## freestanding (110)-oriented ZrO<sub>2</sub> thin film 8 cation layers thick, cut from the ferroelectric orthorhombic Pca2_1 phase, polar axis ∥ c, double-sided HCl adsorption at 3 per 37 Å² per face
LDA on r2SCAN+rVV10 geometries results
remark: not checked against measurements; sensitive to the arrangement of H
abs. face-to-face vacuum-level offset: 0.01 eV

## a free-standing (100) film of 8 cation layers cut from tetragonal (P42/nmc) HfO2, indexed on a 3.6 × 3.6 × 5.2 Å cell, with 3 HCl taken up on each face per 37 Å² cell
PBEsol on r2SCAN+rVV10 geometries results
remark: not checked against measurements; some molecules are loosely bound and turn easily; sensitive to the arrangement of H
abs. face-to-face vacuum-level offset: 0.00 eV